Zr2Pd2CuAgIn2 [P-4m2, #115]
functional: r2SCAN meta-GGA
resistivity rise at 300 K: 0.35 % per K
resistivity at 77 K: 7.0 μΩ cm
resistivity of 8nm wire along best of three axes at 300 K: 54 μΩ cm
current weighted mean free path at 300 K: 6.0 nm
Drude lifetime at 300 K: 11 fs
electronic thermal conductivity by Wiedemann Franz at 300 K: 22 W/(m K)

Ta8W [I4/mmm, #139]
functional: r2SCAN meta-GGA
resistivity rise at 300 K: 0.35 % per K
resistivity at 77 K: 3.4 μΩ cm
resistivity of 8nm wire along best of three axes at 300 K: 18 μΩ cm
current weighted mean free path at 300 K: 3.7 nm
Drude lifetime at 300 K: 5.6 fs
electronic thermal conductivity by Wiedemann Franz at 300 K: 40 W/(m K)